DFT results

We ran MACE-MPA-0 (machine-learned potential) on stishovite (SiO2) (P42/mnm) and found that its energy relative to the Cmce phase is 197.8 meV per atom.
We ran PET-OMat-S (machine-learned potential) on gallium (Ga) (Im-3m) and found that its energy relative to the Cmce phase is 38.79 meV per atom.
We ran DFT (LDA) on stannous oxide (SnO) (Pmn2₁) (remark: doubtful: it includes the strain energy of another functional's geometry) and found that its energy relative to the Cmce phase is -30.71 meV per atom.
We ran optB86b-vdW on gray As (R-3m) and found that its energy relative to the Cmce phase is -36.28 meV per atom.